At the r²SCAN level, antipolar orthorhombic ZrO2 (Pbca) with 3.12% of the cations replaced by Sc and 1.56% of the anions by F (stress-free, one quasi-random Zr31ScO63F cell) (remark: not checked against measurements) shows an energy relative to the polar Pca21 phase of -9.1 meV per formula unit.

At the GGA-PBEsol level, HfO2, tetragonal, S.G. P42/nmc, cation sites 3.12% Al and 3.12% Nb (stress-free, one quasi-random Hf30AlNbO64 cell) (remark: the same calculation in r2SCAN+rVV10 missed its lab check; the tetragonal cell has distorted in this method) shows an energy relative to the polar Pca21 phase of 49.5 meV per formula unit.

According to r²SCAN+rVV10, Sc:ZrO2 in the antipolar Pbca phase, 18.8 cation% Sc, with compensating V_O on 4.69% of O sites (stress-free, one quasi-random Zr26Sc6O61 cell) (remark: not checked against measurements; a more distorted form of the stress-free polar phase is lower) has an energy relative to the polar Pca21 phase of -28.0 meV per formula unit.

According to r²SCAN+rVV10, tetragonal (P42/nmc) ZrO2 with Sm on 18.8% of the cation sites and compensating vacancies on 4.69% of the O sites (stress-free, one quasi-random Zr26Sm6O61 cell) (remark: this method missed its lab check; the polar phase is strongly distorted; the tetragonal cell is distorted, and is tetragonal only on average; nearer to cubic than to tetragonal) has an energy relative to the polar Pca21 phase of -56.9 meV per formula unit.

At the r²SCAN+rVV10 level, antipolar orthorhombic (Pbca) ZrO2 with Sc on 3.12% of the cation sites and Nb on 3.12% of the cation sites (stress-free, one quasi-random Zr30ScNbO64 cell) (remark: not checked against measurements) shows an energy relative to the polar Pca21 phase of -13.6 meV per formula unit.

According to LDA, vacancy-compensated Fe-doped HfO2 (monoclinic, P21/c) with 12.5% Fe on cation sites and 3.12% vacancies on O sites (stress-free, one quasi-random Hf28Fe4O62 cell) (remark: not checked against measurements) has an energy relative to the polar Pca21 phase of -47.3 meV per formula unit.

At the r²SCAN level, Co:Hf0.5Zr0.5O2 in the antipolar Pbca phase, 9.38 cation% Co, with compensating V_O on 4.69% of O sites (stress-free, one quasi-random Zr15Hf14Co3O61 cell) (remark: not checked against measurements) shows an energy relative to the polar Pca21 phase of -11.1 meV per formula unit.

At the GGA-PBEsol level, monoclinic (P21/c) HfO2 with Ba on 6.25% of the cation sites and compensating vacancies on 3.12% of the O sites (stress-free, one quasi-random Hf30Ba2O62 cell) (remark: not checked against measurements) shows an energy relative to the polar Pca21 phase of -12.0 meV per formula unit.

At the HSE06 on r²SCAN+rVV10 geometries level, vacancy-compensated Mn-doped ZrO2 (monoclinic, P21/c) with 6.25% Mn on cation sites and 3.12% vacancies on O sites (stress-free, one quasi-random Zr30Mn2O62 cell) (remark: not checked against measurements) shows an energy relative to the polar Pca21 phase of -62.8 meV per formula unit.

At the GGA-PBEsol level, HfO2 with the monoclinic P21/c structure and 9.38% cationic substitution by Ce (stress-free, one quasi-random Hf29Ce3O64 cell) (remark: not checked against measurements) shows an energy relative to the polar Pca21 phase of -38.1 meV per formula unit.

At the GGA-PBEsol level, Sc:ZrO2 in the antipolar Pbca phase, 12.5 cation% Sc, with compensating V_O on 3.12% of O sites (stress-free, one quasi-random Zr28Sc4O62 cell) (remark: not checked against measurements; the polar phase is strongly distorted) shows an energy relative to the polar Pca21 phase of 0.6 meV per formula unit.

At the r²SCAN level, (Y, Si)-codoped HfO2 in the antipolar Pbca structure (6.25% and 3.12% cation substitution, respectively, with compensating vacancies at 1.56% of O sites) (stress-free, one quasi-random Hf29Y2SiO63 cell) (remark: not checked against measurements) shows an energy relative to the polar Pca21 phase of -6.4 meV per formula unit.

According to LDA, HfO2 with the monoclinic P21/c structure and 3.12% cationic substitution by Ti (stress-free, one quasi-random Hf31TiO64 cell) (remark: not checked against measurements) has an energy relative to the polar Pca21 phase of -51.7 meV per formula unit.

At the LDA level, P42/nmc tetragonal Hf0.5Zr0.5O2, Zn on 3.12% of cation sites, compensating O vacancies on 1.56% of O sites (stress-free, one quasi-random Zr16Hf15ZnO63 cell) (remark: the same calculation in r2SCAN+rVV10 missed its lab check) shows an energy relative to the polar Pca21 phase of 19.6 meV per formula unit.

According to r²SCAN+rVV10, the tetragonal P42/nmc phase of Hf0.5Zr0.5O2 with Gd (6.25% of cation sites) and Si (3.12% of cation sites), charge-balanced by vacancies on 1.56% of the O sublattice (stress-free, one quasi-random Zr15Hf14Gd2SiO63 cell) (remark: this method missed its lab check) has an energy relative to the polar Pca21 phase of -17.7 meV per formula unit.

According to GGA-PBEsol, the tetragonal P42/nmc phase of ZrO2 with La (6.25% of cation sites) and Ge (3.12% of cation sites), charge-balanced by vacancies on 1.56% of the O sublattice (stress-free, one quasi-random Zr29La2GeO63 cell) (remark: the same calculation in r2SCAN+rVV10 missed its lab check) has an energy relative to the polar Pca21 phase of -34.0 meV per formula unit.

According to r²SCAN, Gd:Hf0.5Zr0.5O2 in the antipolar Pbca phase, 18.8 cation% Gd, with compensating V_O on 4.69% of O sites (stress-free, one quasi-random Hf13Zr13Gd6O61 cell) (remark: not checked against measurements; the polar phase is strongly distorted; a more distorted form of the stress-free polar phase is lower; the antipolar phase is strongly distorted; a more distorted form of the stress-free antipolar phase is lower) has an energy relative to the polar Pca21 phase of -26.1 meV per formula unit.

At the r²SCAN level, ZrO2 in the monoclinic P21/c structure, Sn content 6.25% of cation sites, uncompensated oxygen-vacancy content 3.12% of oxygen sites (stress-free, one quasi-random Zr30Sn2O62 cell) (remark: not checked against measurements) shows an energy relative to the polar Pca21 phase of -28.5 meV per formula unit.

At the GGA-PBEsol level, the tetragonal P42/nmc phase of Hf0.5Zr0.5O2 with La (6.25% of cation sites) and Si (3.12% of cation sites), charge-balanced by vacancies on 1.56% of the O sublattice (stress-free, one quasi-random Zr15Hf14La2SiO63 cell) (remark: the same calculation in r2SCAN+rVV10 missed its lab check) shows an energy relative to the polar Pca21 phase of -23.0 meV per formula unit.

According to r²SCAN+rVV10, Nd:ZrO2 in the antipolar Pbca phase, 12.5 cation% Nd, with compensating V_O on 3.12% of O sites (stress-free, one quasi-random Zr28Nd4O62 cell) (remark: not checked against measurements; the polar phase is strongly distorted) has an energy relative to the polar Pca21 phase of 4.0 meV per formula unit.

According to HSE06 on r²SCAN+rVV10 geometries, ZrO2, tetragonal, S.G. P42/nmc, cation sites 6.25% Al and 6.25% Ta (stress-free, one quasi-random Zr28Al2Ta2O64 cell) (remark: the same calculation in r2SCAN+rVV10 missed its lab check) has an energy relative to the polar Pca21 phase of -0.5 meV per formula unit.

At the LDA level, P42/nmc-phase Hf0.75Zr0.25O2 (tetragonal) (stress-free, one quasi-random Hf24Zr8O64 cell) (remark: the same calculation in r2SCAN+rVV10 missed its lab check) shows an energy relative to the polar Pca21 phase of 53.7 meV per formula unit.

At the LDA level, gallium and niobium co-doped HfO2, antipolar orthorhombic phase (Pbca), at 12.5% and 12.5% of cation sites, respectively (stress-free, one quasi-random Hf24Ga4Nb4O64 cell) (remark: not checked against measurements) shows an energy relative to the polar Pca21 phase of 4.3 meV per formula unit.

At the GGA-PBEsol level, the tetragonal P42/nmc phase of HfO2 with La (6.25% of cation sites) and Gd (6.25% of cation sites), charge-balanced by vacancies on 3.12% of the O sublattice (stress-free, one quasi-random Hf28La2Gd2O62 cell) (remark: the same calculation in r2SCAN+rVV10 missed its lab check; the tetragonal cell is distorted, and is tetragonal only on average) shows an energy relative to the polar Pca21 phase of -16.2 meV per formula unit.

According to r²SCAN, the nonpolar orthorhombic Pbcn polymorph of Hf0.5Zr0.5O2 at cation fractions of 6.25% Sc and 6.25% Ta (stress-free, one quasi-random Hf14Zr14Sc2Ta2O64 cell) (remark: not checked against measurements) has an energy relative to the polar Pca21 phase of 31.1 meV per formula unit.

At the r²SCAN+rVV10 level, P42/nmc tetragonal ZrO2, Lu on 18.8% of cation sites, compensating O vacancies on 4.69% of O sites (stress-free, one quasi-random Zr26Lu6O61 cell) (remark: this method missed its lab check; the polar phase is strongly distorted; nearer to cubic than to tetragonal) shows an energy relative to the polar Pca21 phase of -63.3 meV per formula unit.

According to GGA-PBEsol, Ba:Hf0.5Zr0.5O2 in the antipolar Pbca phase, 3.12 cation% Ba, with compensating V_O on 1.56% of O sites (stress-free, one quasi-random Zr16Hf15BaO63 cell) (remark: not checked against measurements) has an energy relative to the polar Pca21 phase of -14.3 meV per formula unit.

At the r²SCAN level, P42/nmc tetragonal Hf0.5Zr0.5O2, Mg on 6.25% of cation sites, compensating O vacancies on 3.12% of O sites (stress-free, one quasi-random Hf15Zr15Mg2O62 cell) (remark: the same calculation in r2SCAN+rVV10 missed its lab check) shows an energy relative to the polar Pca21 phase of 7.4 meV per formula unit.

At the HSE06 on r²SCAN+rVV10 geometries level, antipolar HfO2, orthorhombic, SG 61 (Pbca) (stress-free) (remark: not checked against measurements) shows an energy relative to the polar Pca21 phase of -13.4 meV per formula unit.

According to r²SCAN+rVV10, Sm:Hf0.5Zr0.5O2 in the antipolar Pbca phase, 18.8 cation% Sm, with compensating V_O on 4.69% of O sites (stress-free, one quasi-random Hf13Zr13Sm6O61 cell) (remark: not checked against measurements; the polar phase is strongly distorted; a more distorted form of the stress-free polar phase is lower; the antipolar phase is strongly distorted) has an energy relative to the polar Pca21 phase of -21.7 meV per formula unit.

At the LDA level, vacancy-compensated Fe-doped HfO2 (monoclinic, P21/c) with 18.8% Fe on cation sites and 4.69% vacancies on O sites (stress-free, one quasi-random Hf26Fe6O61 cell) (remark: not checked against measurements) shows an energy relative to the polar Pca21 phase of -57.7 meV per formula unit.

At the r²SCAN level, the tetragonal P42/nmc phase of Hf0.5Zr0.5O2 with Gd (6.25% of cation sites) and Ge (3.12% of cation sites), charge-balanced by vacancies on 1.56% of the O sublattice (stress-free, one quasi-random Zr15Hf14Gd2GeO63 cell) (remark: the same calculation in r2SCAN+rVV10 missed its lab check) shows an energy relative to the polar Pca21 phase of -6.4 meV per formula unit.